We ran DFT (r2SCAN) on Ga2InTe2 in #160 (remark: without LO-TO splitting) and found that its top optical phonon is 148 cm⁻¹.
We ran PET-OMat-S (machine-learned potential) on CoTi5 in #123 and found that its volume is 16 Å³ per atom.
We ran HSE06+D3(BJ) on GaInS3 in #36 (ε_[100] = -2%, uniaxial) and found that its lowest optical phonon at the zone centre (negative if imaginary) is 43.74 cm⁻¹.
When Au2HPS4 in #1 (under biaxial strain of +2% in the (001) plane) is calculated with DFT (PBEsol), the volume is 22 Å³ per atom.
When Mg4Rb2KCsP4 in #107 (under biaxial strain of +2% in the (100) plane) is calculated with DFT (LDA), the volume is 27 Å³ per atom.
When TiHfCN in #160 is calculated with DFT (r2SCAN), the density is 9.548 g/cm³, the mean distance to the nearest neighbour is 2.203 Å, the lattice constant a is 3.146 Å, the lattice constant c is 15.36 Å and the mean distance from the Hf site to its 6 nearest neighbours is 2.253 Å.
We ran DFT (r2SCAN) on Bi2Au2K3Cs in #6 and found that its volume is 38 Å³ per atom.
When Bi2Sb2S2Te3Se in #8 is calculated with DFT (LDA) (remark: doubtful), the hole mass (harmonic mean over directions) is 0.392 m_e.
When GaAl3Pt4Ge4 in #215 is calculated with AM05, the calculated band gap is 0.0 eV.
When Fe2PtPd in P4/mmm (+1.6% biaxial strain in the (001) plane) is calculated with TPSS, the net moment is 1.7 μB per atom.
We ran DFT (LDA) on CsCl3 in #166 and found that its volume is 28 Å³ per atom.
When VS2 in R-3m is calculated with HSE06+D3(BJ) (remark: doubtful), the calculated band gap is 0.3 eV.
When AlGa3PSb3 in #38 is calculated with DFT (LDA) (remark: doubtful: it includes the strain energy of another functional's geometry), the energy of formation is -0.1 eV per atom.
When AgMgBi in C2/m is calculated with DFT (PBEsol) (remark: without LO-TO splitting), the top optical phonon is 240 cm⁻¹.
We ran DD-r2SCANH on Zn4Hg2S3Se3 in #156 (ε_[0001] = -1%, uniaxial) and found that its calculated band gap is 1.8 eV.
We ran RPA@r2SCAN on HgSnS2 in P4/mmm (remark: doubtful: it includes the strain energy of another functional's geometry) and found that its energy of formation is -0.3 eV per atom.
We ran DFT (r2SCAN) on RhNiHg2 in P4/mmm (on the lattice of RhNiZn2) and found that its net moment is 0.0 μB per atom.
When Al3GaAsSb3 in #160 (ε_[1-100] = +3%, uniaxial) is calculated with TASK, the calculated band gap is 1.0 eV.
When Zr3PdPt2Zn3In3 in Imm2 (at 20 GPa) is calculated with hybrid DFT (HSE06), the density of states within about 0.4 eV of the Fermi level is 0.278 states/eV per atom.
We ran optB86b-vdW on SnNi10Sb in #12 and found that its density of states within about 0.4 eV of the Fermi level is 1.379 states/eV per atom.
We ran PET-OMat-S (machine-learned potential) on GaMo2C MAX phase in #194 and found that its lowest optical phonon at the zone centre (negative if imaginary) is 74.82 cm⁻¹.
When CsCl-type FeCo (under biaxial strain of -2.4% in the (110) plane) is calculated with DFT (PBEsol) (remark: without LO-TO splitting), the top optical phonon is 285 cm⁻¹.
When YGa3 in Pm-3m is calculated with DFT (PBEsol), the resistivity at 300 K is 15 μΩ cm.
When CaSr3S3O in #38 is calculated with DSH, the calculated band gap is 4.6 eV.
When Al4ZnAs4Se in #160 is calculated with PET-OMat-S (machine-learned potential), the elastic constant C44 is 33.26 GPa, the Poisson's ratio (Hill average) is 0.253, the longitudinal speed of sound in a polycrystal is 5.409 km/s, the transverse speed of sound in a polycrystal is 3.111 km/s and the elastic Debye temperature is 358.7 K.
We ran hybrid DFT (HSE06) on Cs2TeI4 in #139 and found that its volume is 56 Å³ per atom.
When NbTaCa4N6 in #5 is calculated with DFT (r2SCAN) (remark: without LO-TO splitting), the top optical phonon is 657 cm⁻¹.
When GaZrCa in #129 is calculated with DFT (r2SCAN), the resistivity times mean free path, ρλ (along c) is 99.81 10⁻¹⁶ Ω m².
When RhZrHf2 in #123 is calculated with DFT (PBEsol), the bulk modulus is 135 GPa.
We ran r2SCAN+D3(BJ) on Sn2SiSe6 in #148 and found that its calculated band gap is 0.7 eV.
We ran DFT (PBEsol) on Ca4Mn4Sn3Ge in I4mm (remark: not the ground state) and found that its elastic constant C13 is 36.66 GPa, its elastic constant C33 is 74.00 GPa, its elastic constant C44 is 26.54 GPa, its largest spin moment on one atom is 3.321 μB, its Poisson's ratio (Hill average) is 0.273 and its longitudinal speed of sound in a polycrystal is 4.125 km/s.
We ran PET-OMat-S (machine-learned potential) on NiPtW in #129 and found that its volume is 14 Å³ per atom.